DFT results

We ran HSE06 on Nb on Hf's site in monoclinic HfO2 in P21/c (charge -1, spin 1, about C1 symmetry) and found that its integrated spin density summed over all Hf sites is 0.09 electrons, its integrated spin density summed over all Nb sites is 1.49 electrons and its integrated spin density summed over all O sites is 0.42 electrons.